r2SCAN+rVV10 gives ZnSe (111)A covered by CaF2 (111), coincidence cell 2 an interfacial work of separation of 0.737 J m-2, a minimum distance across the interface d_min of 2.11 angstrom and a dipole potential step across the interface of -0.864 eV.
r2SCAN+rVV10 gives F-43m GaP(110) on Pm-3m CsBr(110) an interfacial work of separation of 0.283 J m-2, a minimum distance across the interface d_min of 2.52 angstrom and a dipole potential step across the interface of 1.64 eV.
r2SCAN+rVV10 gives Pd(111) on NaCl(001) (rock salt structure) (remark: this method failed a lab check: a work of adhesion's change between two substrates) an interfacial work of separation of 0.580 J m-2, a work of adhesion Wad (at most 2γ_metal) of 0.584 J m-2 and a contact angle of 134 deg.
r2SCAN+rVV10 predicts that Cu2GeSe3 (010) covered by Bi2In4S9 (001) has an interfacial work of separation of 0.757 J m-2, a minimum distance across the interface d_min of 2.26 angstrom and a dipole potential step across the interface of -0.426 eV.
r2SCAN+rVV10 predicts that As2Te3 (100) covered by NbSe2 (0001) (remark: this method failed a lab check: work of separation) has an interfacial work of separation of 0.256 J m-2.
r2SCAN+rVV10 predicts that Pnma BaCl2(100) on P42/mnm SnO2(100) has an interfacial work of separation of 0.915 J m-2, a minimum distance across the interface d_min of 2.53 angstrom and a dipole potential step across the interface of -0.890 eV.
r2SCAN+rVV10 gives Ccce AuSn4(110) on P63/mmc Ru(0001) an interfacial work of separation of 3.01 J m-2, a minimum distance across the interface d_min of 2.57 angstrom and a contact potential difference Φ(AuSn4) − Φ(Ru) of -0.788 eV.
r2SCAN+rVV10 gives Zr2Ni (110) covered by Pt (111) an interfacial work of separation of 5.91 J m-2, a minimum distance across the interface d_min of 2.57 angstrom and a contact potential difference Φ(Pt) − Φ(Zr2Ni) of 2.20 eV.
r2SCAN+rVV10 predicts that P63mc AlN(10-10) on C2/m Zn2V2O7(110) has an interfacial work of separation of 2.13 J m-2, a minimum distance across the interface d_min of 1.82 angstrom and a dipole potential step across the interface of 0.376 eV.
r2SCAN+rVV10 gives InBi (001) covered by Al (111) an interfacial work of separation of 0.650 J m-2, a minimum distance across the interface d_min of 2.99 angstrom and a contact potential difference Φ(Al) − Φ(InBi) of -0.367 eV.
r2SCAN+rVV10 predicts that SrMg2Sb2 (0001) covered by rhombohedral InSe (0001) has an interfacial work of separation of 0.311 J m-2, a minimum distance across the interface d_min of 3.06 angstrom and a dipole potential step across the interface of 0.261 eV.
r2SCAN+rVV10 predicts that Lu2Ti2O7 (110) covered by BAs (110) has an interfacial work of separation of 1.09 J m-2, a minimum distance across the interface d_min of 1.46 angstrom and a dipole potential step across the interface of 1.91 eV.